compound; space group; system; functional; remark; result
Co2Mn0.75Hf0.25Sn; Fm-3m; random solid solution; r²SCAN; -; "mixing energy 16.8 meV/atom; solid-solution interaction parameter W 0.358 eV per shared site; total spin moment per atom 1.07 Bohr magnetons per atom; crystallographic density Dx 9.79 g/cc; excess volume relative to Vegard's law 0.4 %"
GdTi0.375Al0.625O3; Pnma; random solid solution; r²SCAN+U; -; "mixing energy 18.8 meV/atom; solid-solution interaction parameter W 0.400 eV per shared site; total spin moment per atom 1.32 Bohr magnetons per atom; crystallographic density Dx 7.26 g/cc; excess volume relative to Vegard's law 0.6 %"
Zn0.633Sn0.367O; P6_3mc; random solid solution; r²SCAN; The cell didn't keep the structure that is given, since its atoms moved up to 1.8 Å from their sites, the atoms of one kind of site moved 0.42 Å together and it was strained by 6%, so its values are those of a distorted form; "mixing energy -61.2 meV/atom; solid-solution interaction parameter W -0.527 eV per shared site; crystallographic density Dx 5.92 g/cc; excess volume relative to Vegard's law -2.2 %"
Lu2Ti1.3Sn0.7O7; Fd-3m; random solid solution; r²SCAN; -; "mixing energy 3.3 meV/atom; solid-solution interaction parameter W 0.079 eV per shared site; crystallographic density Dx 7.77 g/cc; excess volume relative to Vegard's law 0.7 %"
CoNiMnSn; Fm-3m; random solid solution; r²SCAN; -; "mixing energy -23.1 meV/atom; solid-solution interaction parameter W -0.185 eV per shared site; total spin moment per atom 1.37 Bohr magnetons per atom; crystallographic density Dx 8.90 g/cc; excess volume relative to Vegard's law 1.4 %"
Ca0.631Ba0.369O; Fm-3m; configurationally random alloy; r²SCAN; -; "mixing energy 104.1 meV/atom; solid-solution interaction parameter W 0.894 eV per shared site; crystallographic density Dx 4.60 g/cc; excess volume relative to Vegard's law 1.8 %"
GaSeS (25% S); P6_3/mmc; random solid solution; r²SCAN+rVV10; -; "mixing energy 3.5 meV/atom; solid-solution interaction parameter W 0.038 eV per shared site; crystallographic density Dx 4.75 g/cc; excess volume relative to Vegard's law 0.4 %"
Co2Fe0.25Zr0.75Al; Fm-3m; random alloy; r²SCAN; -; "mixing energy 49.8 meV/atom; solid-solution interaction parameter W 1.063 eV per shared site; total spin moment per atom 0.50 Bohr magnetons per atom; crystallographic density Dx 7.14 g/cc; excess volume relative to Vegard's law -0.9 %"
Mo0.25Ir0.75O2; P4_2/mnm; random solid solution; r²SCAN+U; -; "mixing energy 11.4 meV/atom; solid-solution interaction parameter W 0.182 eV per shared site; total spin moment per atom 0.09 Bohr magnetons per atom; crystallographic density Dx 10.22 g/cc; excess volume relative to Vegard's law 0.0 %"
CoIrAl9; P2_1/c; random solid solution; r²SCAN; -; "mixing energy 4.8 meV/atom; solid-solution interaction parameter W 0.106 eV per shared site; crystallographic density Dx 4.84 g/cc; excess volume relative to Vegard's law 0.1 %"
CuAl(S0.75Se0.25)2; I-42d; random solid solution; r²SCAN; -; "mixing energy 6.3 meV/atom; solid-solution interaction parameter W 0.067 eV per shared site; crystallographic density Dx 3.87 g/cc; excess volume relative to Vegard's law -0.1 %"
Ge0.633Cr0.367Te; R3m; random solid solution; r²SCAN+rVV10; -; "mixing energy 34.1 meV/atom; solid-solution interaction parameter W 0.294 eV per shared site; total spin moment per atom 0.73 Bohr magnetons per atom; crystallographic density Dx 6.41 g/cc; excess volume relative to Vegard's law -2.8 %"
ZnSi0.625Ge0.375N2; Pna21; random alloy; r²SCAN; -; "mixing energy 6.7 meV/atom; solid-solution interaction parameter W 0.114 eV per shared site; crystallographic density Dx 5.38 g/cc; excess volume relative to Vegard's law 0.0 %"
(Bi0.75V0.25)2Te3; R-3m; random solid solution; r²SCAN+rVV10; -; "mixing energy 16.4 meV/atom; solid-solution interaction parameter W 0.219 eV per shared site; total spin moment per atom 0.20 Bohr magnetons per atom; crystallographic density Dx 7.33 g/cc; excess volume relative to Vegard's law 0.8 %"
La0.25Mg0.75CoGe; P4/nmm; random solid solution; r²SCAN; -; "mixing energy 30.1 meV/atom; solid-solution interaction parameter W 0.481 eV per shared site; crystallographic density Dx 6.05 g/cc; excess volume relative to Vegard's law 2.1 %"
CdSn0.35Ge0.65As2; I-42d; random solid solution; r²SCAN+rVV10; -; "mixing energy 5.4 meV/atom; solid-solution interaction parameter W 0.094 eV per shared site; crystallographic density Dx 5.61 g/cc; excess volume relative to Vegard's law 0.0 %"
Lu0.75Y0.25VO3; Pnma; random alloy; r²SCAN+U; -; "mixing energy 1.1 meV/atom; solid-solution interaction parameter W 0.029 eV per shared site; total spin moment per atom 0.40 Bohr magnetons per atom; crystallographic density Dx 7.60 g/cc; excess volume relative to Vegard's law 0.0 %"
Zn0.25Cd0.75TiO3; R-3; random solid solution; r²SCAN; -; "mixing energy 10.1 meV/atom; solid-solution interaction parameter W 0.269 eV per shared site; crystallographic density Dx 5.70 g/cc; excess volume relative to Vegard's law 0.2 %"